First-principles data

hybrid DFT (HSE06) predicts that Al3GaBP5 (Cm) (remark: doubtful: it includes the strain energy of another functional's geometry) has a formation energy referenced to the Imm2 phases of Al₃B₂P₅ and Al₃Ga₂P₅ of 20.53 meV atom⁻¹.